crystal  system  theory  remark  ΔE vs. the polar structure [meV per 4-atom cell]
monolayer SnGeSeTe in the SnS structure (Ge, Se above, Sn, Te below)  in a form that is relaxed from a start with the two planes slid opposite ways, and the metals close together between the chalcogens, on the polar form's lattice  r2SCAN+rVV10  not checked against measurements; the gap closes away from the polar form, so it's sensitive to the k-mesh  -126.78